DFT results

r²SCAN gives lithium replacing molybdenum in Mo<sub>3</sub>Al (space group Pm-3n) a Bader charge of Li of 0.83 e, a magnetic moment of Li of 0 μB, a relaxation volume of -0.6 Å³, a shortest Li-Mo distance of 2.50 Å and a shortest Li-Al distance of 2.71 Å.

r²SCAN gives Li on Ga's site next to Ti on Ga's site in beta-Ga2O3 (space group C2/m) (charge -1, on the Ga site with 6 O at 1.94 to 2.07 Å, atom: Li with 6 O at 1.96 to 2.33 Å, part of the defect) a Bader charge of Li (ground state) of 0.87 e.